First-principles data

Ba$_{2}$AgAu$_{3}$ (Fmmm, #69); r2SCAN meta-GGA; interband ε2 (3 eV) 5.0; interband ε2 (5 eV) 4.9
CaIn$_{2}$F$_{8}$ (C2/m, #12); r2SCAN shifted to the HSE06 gap; refractive index at long wavelengths 1.48; electronic permittivity 2.20; refractive index at 589 nm 1.49; birefringence at long wavelengths 0.034; birefringence at 589 nm 0.035; Abbe number 73
Ac$_{3}$SbN$_{2}$ (Cmcm, #63); r2SCAN+rVV10; quadrupole coupling size (N) 0.448 MHz; highest NQR line (N) 0.368 MHz
YSc$_{2}$GaC (P4/mmm, #123); r2SCAN meta-GGA (remark: metallic, and in good metals electrons carry most of the heat); bulk over shear modulus 1.18; longitudinal sound speed 6.86 km/s; transverse sound speed 4.33 km/s; mean sound speed 4.76 km/s; Debye temperature 527 K; minimum lattice thermal conductivity 1.2 W/(m K)
TaV$_{2}$B$_{6}$ (P6/mmm, #191); r2SCAN meta-GGA; states at the Fermi level per eV per atom of its element (Ta 5d) 0.37; states at the Fermi level per eV per atom of its element (V 3d) 1.40; states at the Fermi level per eV per atom of its element (B 2p) 0.089
SrMgCu$_{2}$Zn$_{2}$ (P$\bar{3}$m1, #164); r2SCAN meta-GGA; elastic constant (C11) 123 GPa; elastic constant (C12) 43.5 GPa; elastic constant (C13) 27.7 GPa; elastic constant (C33) 88.8 GPa; elastic constant (C44) 19.9 GPa; elastic constant (C14) 2.9 GPa
Gd2MgCrO6 (P-1); r2SCAN+U; energy above hull 32 meV/atom; density 7.24 g/cm³
CaMg6Cu6 (Immm); r2SCAN meta-GGA (remark: metallic, and in good metals electrons carry most of the heat); bulk over shear modulus 2.20; longitudinal sound speed 5.07 km/s; transverse sound speed 2.70 km/s; mean sound speed 3.01 km/s; Debye temperature 351 K; minimum lattice thermal conductivity 0.89 W/(m K)
Ti$_{3}$AuC (P2$_{1}$/m, #11); r2SCAN meta-GGA; interband ε2 (3 eV) 13; interband ε2 (5 eV) 8.3
MgSbAsO6 (P-31c); r2SCAN meta-GGA; r2SCAN gap without the coupling 3.45 eV
C$_{16}$H$_{13}$N$_{3}$O$_{6}$S (P$\bar{1}$, #2); r2SCAN+rVV10; field gradient Vzz (S) 6.00 ×10²¹ V/m²; field gradient's asymmetry (S) 0.18; quadrupole coupling size (S) 10.1 MHz; highest NQR line (S) 5.06 MHz
Mn$_{2}$IrGe (P4/mmm, #123); r2SCAN meta-GGA; shear modulus 78.3 GPa; Young's modulus 202 GPa; Poisson ratio 0.29; density 11.1 g/cm³; hydrostatic bulk modulus 160 GPa; universal anisotropy index 0.26